Simulation summary

LAK on r²SCAN geometries run on amorphous form of InGaZnO4, Zn atom (bonded to 4 O at 1.93 to 2.18 Å), quenched, defect-free, sample ID 1 (remark: such values missed their lab check; a learned potential made the glass) finished: ⁶⁷Zn C_Q = 23.8 MHz